First-principles data

## AlB3N2P2 in P-6m2, No. 187
rev-vdW-DF2 results
ρ: 2.290 g/cm3
average distance from each atom to its closest neighbor: 1.765 angstrom
length of lattice vector a: 3.057 angstrom
average Al-site bond length (3 nearest neighbors): 1.765 angstrom

## Mo3S5Te, two-dimensional structure, +1% biaxial strain in its plane
PBEsol results
average distance from each atom to its closest neighbor: 2.432 angstrom
vertical distance between the top and bottom atoms: 3.474 angstrom
shortest center-to-vertex distance in the Te coordination polyhedron: 2.703 angstrom
distance from tellurium to the furthest atom in its first coordination sphere: 2.703 angstrom